| Formula | Symmetry | Functional | Remark | HfTi3O8–ZrTi3O8 mixing energy (Immm endmembers as reference) [meV/atom] |
|---|---|---|---|---|
| HfZrTi6O16 | Pmmm, No. 47 | GFN1-xTB (tight binding) | doubtful: the cell and its end members may not have kept one structure | -4.460 |